Calculated properties

EAM (force field) gives Al1 Cu5 Ni6 in #71 a bulk modulus of 124 GPa.